Relaxed structures from a DFT study of the aqueous cleavage of the Si-O bond of Si(OH)F2-OSiH3 (a cluster model of SiO2) by water (helped by HF); 3 further explicit waters

They can include metastable forms and fragments. Learned potentials proposed many of the starting structures.

The products' complex (3 F, 13 H, 6 O and 2 Si atoms, singlet), relaxed in B3LYP-D4 in a continuum of water:
24
pbc="F F F"
O 1.518 -1.268 -0.704
Si 0.898 -0.7 -2.067
F 1.883 0.318 -2.81
F 0.785 -1.946 -3.062
O -1.904 -0.855 0.099
Si -1.779 -2.456 0.536
O -0.917 1.034 1.667
F 2.007 2.689 -0.111
O -0.518 0.064 -1.939
O -0.357 2.544 -0.558
O 1.733 0.393 1.352
H 1.617 -0.677 0.099
H -1.379 -3.199 -0.682
H -0.759 -2.616 1.6
H -3.085 -2.963 1.021
H -1.252 1.263 2.546
H 0.031 0.778 1.776
H 2.029 1.236 0.941
H -1.14 -0.281 -1.231
H -0.471 1.825 -1.216
H 1 2.654 -0.332
H -0.7 2.147 0.279
H -1.628 -0.161 0.765
H 2.39 0.176 2.032
